| Formula | Symmetry | Method | Calculated bandgap [eV] |
|---|---|---|---|
| AgCd2AlS4 | I-42m | hybrid DFT (HSE06) | 2.52 |
| monoclinic Cu2HgGeTe2S2 | C2, No. 5 | hybrid DFT (HSE06) | 0.69 |